First-principles data

Q: What does PBEsol give for Pd5AuBi4 [Immm]?
A: The volume is 20.7 Å3/atom.